First-principles data

At the PBE+SOC level, SnSiGeC3 in Cm, #8 (remark: doubtful: it includes the strain energy of another functional's geometry) shows an energy of mixing from SnSi2C3 and SnGe2C3 in the P3m1 structure of -1.640 meV/atom.